With r2SCAN+rVV10, we obtain for CaF (P4/nmm) an average Bader charge of Ca of 0.89 e.
With r2SCAN meta-GGA, we obtain for Mg6ZnAl (P-6m2) an average Bader charge of Zn of -3.49 e.
With r2SCAN+U+rVV10, we obtain for V3TeBr4Cl3 (P1) an average Bader charge of V of 1.55 e, an average Bader charge of Te of -0.52 e, an average Bader charge of Br of -0.56 e and an average Bader charge of Cl of -0.63 e.
Calculations on KO2 (Immm) with r2SCAN meta-GGA yield an average Bader charge of K of 0.88 e and an average Bader charge of O of -0.44 e.
With r2SCAN meta-GGA, we obtain for CoIr5Ga4 (P4/mmm) an average Bader charge of Co of 0.59 e, an average Bader charge of Ir of -0.83 e and an average Bader charge of Ga of 0.89 e.
Calculations on Li4Sc3PaS8 (R-3m) with r2SCAN meta-GGA yield an average Bader charge of Li of 0.91 e, an average Bader charge of Sc of 1.82 e, an average Bader charge of Pa of 2.14 e and an average Bader charge of S of -1.40 e.
With r2SCAN+rVV10, we obtain for C30H44P2PtS2 (P-1) an average Bader charge of C of -0.17 e and an average Bader charge of H of 0.02 e.
Calculations on Rb3CaCe3S8 (R-3m) with r2SCAN+rVV10 yield an average Bader charge of Rb of 0.82 e, an average Bader charge of Ca of 1.51 e, an average Bader charge of Ce of 1.97 e and an average Bader charge of S of -1.23 e.